| crystal | symmetry | theory | result |
|---|---|---|---|
| Au2Si2Y5 | Cmce, orthorhombic | r2SCAN | magnetic moment per atom 0.00 μB per atom |
| Ba4Ir2O9 | P-62m, hexagonal | r2SCAN | K0 87 GPa |